{"formula": "rhombohedral Bi12In19IrO48", "sg": "R-3", "case": "spin polarization neglected", "xc": "r2SCANh", "computed electronic band gap [eV]": 2.5}
{"formula": "monoclinic YMgZr3N5", "sg": "C2/m", "xc": "PBEsol", "modulus of rigidity (G) [GPa]": 147, "elastic modulus [GPa]": 359}